Computed values

RPBE gives Ni diffusion in bulk fcc Rh (remark: the same calculation in r2SCAN missed its lab check) a substitutional Ni energy relative to the most stable Ni site there of 0.00 eV and an energy difference between the substitutional Ni–vacancy pair on Rh sites and the most stable state of Ni there of 1.68 eV. r²SCAN predicts that Ni diffusion along the coincidence interface of Rh(111) with Ti-terminated TiN(111) (matched at 16:13 surface cells, rotated by 13.9°, TiN strained by -0.4% and -0.4%) (remark: this method missed its lab check; an idealized interface) has a substitutional Ni energy relative to the most stable Ni site there of 0.00 eV.